DFT results

PBE gives ordered Hf₀.₅Zr₀.₅GeO₄ [Pmmm] a calculated smallest direct gap of 0.955 eV.